First-principles data

Compound; Case; Functional; Remark; Mean length of the intact back bonds to F before the modification (lifted surface Al bonded to 2 F of the added atoms) [Å]
AlN(0001):F (3 F per 4 top Al) + 8.0 HF nm⁻²; surface unit cell of 1.00 nm²; r²SCAN+rVV10; "a rebuilt layer, which a real surface needn't reach; the polar slab has an unscreened field"; 1.837